Zr4AuGe (#97) | r²SCAN | phonon-induced electrical resistivity parallel to the basal plane at 300 K: 148.1 μΩ·cm | e-ph resistivity at 300 K (I ∥ c): 86.64 μΩ·cm | e-ph coupling constant: 1.061 | electronic MFP λe (T = 300 K): 1.511 nm
Mg3Hf3NiPd5 (#35), pressure: 16 GPa | HSE12s | DOS within ~0.4 eV of EF: 0.458 states/eV per atom
Cs2LiIrO6 (#225) | r²SCAN | theoretical energy gap: 0.59 eV
Al4NPAs2 (#6) | MACE-MPA-0 (machine-learned potential) | lowest zone-centre optic mode frequency (negative when imaginary): 77.27 1/cm
TaNbVSi6 (#3) | GGA-PBEsol | compression modulus: 189 GPa
Ba2MgCd3Ge4 (#21), (001) in-plane biaxial strain of -0.5% | HSE (remark: doubtful) | DOS within ~0.2 eV of EF: 0.218 states/eV per atom
RbFeSe2 (#119) | DFT-LDA (remark: not the ground state; doubtful) | formation energy per atom: -0.54 eV per atom
BaCaZnSb2 (Cmc21) | SCAN | theoretical smallest valence-to-conduction band gap at the same k-point: 0.495 eV